α-cristobalite SiO2(101) with 4.9 single silanols per nm², reaction O-H* + InMe2(dmp) → O-InMe(dmp)* + CH4 (first ligand exchange; dmp = 3-dimethylaminopropyl), 1.63 nm² cell / HSE06-D3(BJ)//r²SCAN+rVV10 with a ωB97M-V cluster correction (remark: r2SCAN+rVV10 missed its lab check on barriers) / transition-state energy above the adsorbed reactants 0.85 eV / relative energy of the TS (separated reactants = 0) -0.03 eV / backward activation energy from the adsorbed product complex 1.41 eV
otherwise H-terminated Si(001)-(2×1) with rebonded SB steps, reaction SbH3(g) → SbH2* + H* (dissociative adsorption) at the two atoms of the upper terrace's last dimer (bare Si and bare Si), 4.73 nm² surface cell / r²SCAN+rVV10 (remark: this method missed its lab check on barriers; a barrierless path may exist; a lower path may exist) / transition-state energy relative to the adsorbed state 0.10 eV / saddle-point energy relative to the separated reactants -0.23 eV / barrier for the reverse reaction 2.39 eV / overall barrier height, largest energy difference between any state and a later, higher one 0.10 eV
H-passivated Ge(100)-(2×1), each dimer atom bonded to one H, reaction Ge-H* + InMe3 → Ge-Me* + InHMe2 (ligand's swap with surface hydrogen), 1.28 nm² surface cell / rev-vdW-DF2//r²SCAN+rVV10 (remark: not checked against measurements) / transition-state energy relative to the adsorbed state 1.12 eV / saddle-point energy relative to the separated reactants 0.64 eV / backward barrier from the adsorbed products 1.09 eV / maximum uphill energy along the full pathway through desorption, from any state to any later one 1.12 eV